Simulation summary

Crystal & Space group & Case & Functional & Density of states N(E) averaged over approximately EF ± 0.4 eV [states/eV per atom] & Spin polarization P close to the Fermi level [%] & max. atomic spin moment ms [μB] & ΔE vs. the undeformed cell [meV/atom] & Stress in shear [GPa] \\
\hline
Ir₃Co₃Sc₂B₄ & #191 & [11̄00], [0001] shear strain component = +3.38% & r²SCAN & 0.400 & 19.91 & 0.733 & 5.739 & 4.645 \\